{"compound": "rhombohedral Ra1 Se1 Sr1 Te1", "space_group": "R3m", "method": "PET-MAD-S 1.6 (machine-learned potential)", "bulk modulus [GPa]": 34}
{"compound": "tetragonal Fe1 Pd1 Pt2", "space_group": "P4/mmm", "method": "PET-OMat-S (machine-learned potential)", "bulk modulus [GPa]": 183}